DFT results

formula	symmetry	case	method	remark	result
GeHf₅N₈	I-4, #82	-	r2SCAN meta-GGA	-	directionally averaged hole effective mass (harmonic mean) 3.111 mₑ
Mn₂SSe	C2/m, #12	-0.8% uniaxial strain along [001]	DFT (PBEsol)	doubtful: the gap is so narrow that the bands may be inverted	directionally averaged hole effective mass (harmonic mean) 0.192 mₑ
Rb4HCl3	P4/mmm	-	DFT (PBEsol)	-	directionally averaged hole effective mass (harmonic mean) 1.828 mₑ; G_H 8.46 GPa; E_VRH 21.55 GPa; C11 26.66 GPa; C12 16.13 GPa
Pb6OS5	C2/m	-	DFT (PBE)	-	directionally averaged hole effective mass (harmonic mean) 0.154 mₑ